Computed values

formula; space group; case; theory; result
KVO₂(SO₄)·3H₂O; No. 4; (001) face, top layer OH, then O, from the bulk band edges; DFT-r2SCAN; ionization potential 7.66 eV
TaVO₄; No. 13; (010) face, top layer 2 O, then V; r2SCAN+U; "filled surface states above valence top 0.13 eV; tensile surface stress averaged over directions 2.6 N/m"
NdNiAl₄; No. 63; neutral v_{Al} center, site 4a at 0 0 0, Al-rich; DFT-r2SCAN; "unrelaxed formation energy 1.56 eV; change of net moment without 4f moments 0.0 μB"
CoCrTe4; P2/m; -; r2SCAN+rVV10; "exfoliation energy 29.1 meV/Å²; exfoliation energy 122 meV/atom; exfoliation energy without relaxing the layer 40.5 meV/Å²; layer states at Fermi level 0.41 per eV per atom; layer work function 5.28 eV"
Cu₂HgSiS₄; No. 31; Cu_{Hg} center, in the growth that favours it most; r2SCAN with HSE06 band edges; formation energy with Fermi level in mid gap 0.16 eV
Y₂MgSi₂; No. 127; (110) face, top layer 2 Mg, then Y; DFT-r2SCAN; work function 3.69 eV
Ti₅Te₄; No. 87; (110) face, top layer Te, then Ti; DFT-r2SCAN; tensile surface stress averaged over directions -0.1 N/m
Cu₂HgSiSe₄; No. 31; Cu_{Hg} center; DD-RSH-CAM; "transition level above valence band (0/-1) 0.58 eV; transition level below conduction band (0/-1) 0.87 eV"
CoGeS; No. 14; (100) face, top layer S, then Co; DFT-r2SCAN; work function 5.08 eV
Ba₂CaTe₃; No. 164; Teᵢ center, in the growth that favours it most; r2SCAN+rVV10 with HSE06 band edges; "formation energy with Fermi level at valence band top (charge +2) 0.55 eV; formation energy with Fermi level at valence band top (charge +1) 0.61 eV; formation energy with Fermi level at valence band top (charge 0) 0.82 eV"
Ga₂SiSe; No. 122; Si_{Ga} center, in the growth that favours it most; r2SCAN with HSE06 band edges; "formation energy with Fermi level at valence band top (charge +1) 0.19 eV; formation energy with Fermi level at valence band top (charge -1) 3.31 eV"
NiAs-type CrSe; -; (101̄0) face, top layer Se, then 2 Cr; DFT-r2SCAN; surface energy 0.56 J/m²